Ca2YMoO6 (P21/c, monoclinic) by HSE => calculated Eg (direct) 1.56 eV